Calculated properties

Mo0.75Sn0.25O2 (space group P42/mnm), random alloy by r2SCAN+U -> average magnitude of the local Mo spin moment (atomic spheres) 1.19 μ_B
Ni0.75Co2.25B (space group No. 62), random mixed crystal by r²SCAN -> average magnitude of the local Co spin moment (atomic spheres) 1.54 μ_B, average magnitude of the local Ni spin moment (atomic spheres) 0.36 μ_B, average magnitude of the local B spin moment (atomic spheres) 0.08 μ_B